DFT results

According to PBEsol, a substitutional Pb impurity at the Sn site (PbSn) in Ga2Sc5Sn in Fmmm (1 out of 4) has a density of states within about 0.4 eV of the Fermi level of 1.093 states/eV per atom.
At the HSE06 level, a substitutional Si impurity at the Al site (SiAl) in Ag3Al2Au8 in Cmmm (1 out of 4) shows a density of states within about 0.4 eV of the Fermi level of 0.263 states/eV per atom.